Computed values

InN
functional: DFT (LDA)
lowest optical phonon at the zone centre (negative if imaginary): 84.78 cm⁻¹

Ti5S2Se6Te2 [P3m1]
functional: optB88-vdW
remark: doubtful: it includes the strain energy of another functional's geometry
energy of formation: -1.2 eV per atom